Simulation summary

| crystal | symmetry | theory | lightness in the CIE L*a*b* color space | CIELAB a* | color parameter b* | chroma (C*_ab) |
|---|---|---|---|---|---|---|
| Zr3Se | #62 | r2SCAN | 79 | 1 | 0.00 | 1 |
| Au9Mg3Ca2 | #21 | r2SCAN | 87 | -4 | 5 | 7 |
| NiKAs | #12 | r2SCAN+rVV10 | 68 | -6 | 11 | 13 |
| Zn12Cu6Ni | #148 | r2SCAN | 87 | -1 | 4 | 4 |
| Zn2NiMg8 | #12 | r2SCAN | 91 | 0.00 | 0.00 | 1 |
| RhRuCaGe2 | #119 | r2SCAN | 73 | 4 | 1 | 5 |
| Cu2AsTeSe2 | #36 | r2SCAN | 69 | -4 | -3 | 5 |
| Zn5Ge | Cmmm | r2SCAN | 93 | 0.00 | -1 | 1 |
| Zn6AgCa2 | #225 | r2SCAN | 92 | 1 | 6 | 6 |
| Pt2AuGa4 | C2/m | r2SCAN | 77 | 3 | 5 | 6 |
| SnAuRhNi | #216 | r2SCAN | 75 | 1 | 3 | 3 |
| CaIn6Ga | P4/mmm | r2SCAN | 94 | 1 | 1 | 1 |
| CaTaIr2 | P4/mmm | r2SCAN | 75 | -2 | -2 | 2 |
| In5Ni2Sr | #71 | r2SCAN | 78 | 4 | -2 | 5 |
| NiCoLa2C | #123 | r2SCAN | 79 | 0.00 | 7 | 7 |
| CrKCl2F | #123 | r2SCAN+U | 43 | -1 | 30 | 30 |
| PtCo2Hf5 | #140 | r2SCAN | 79 | 0.00 | 4 | 4 |
| RuAg2O4 | #12 | r2SCAN | 69 | -4 | 13 | 14 |
| Ta4Nb3Mo4 | C2/m | r2SCAN | 81 | -1 | 2 | 2 |
| Sn2Al3AgSc3 | #189 | r2SCAN | 78 | 3 | 3 | 4 |
| In4ScY3 | #123 | r2SCAN | 81 | 0.00 | -1 | 1 |
| IrRh2Te6 | #12 | r2SCAN | 77 | 0.00 | -1 | 1 |
| Pd2Sc7Se2 | #44 | r2SCAN | 71 | 4 | 10 | 11 |
| Ta3MnB7 | Cmcm | r2SCAN | 81 | 0.00 | 4 | 4 |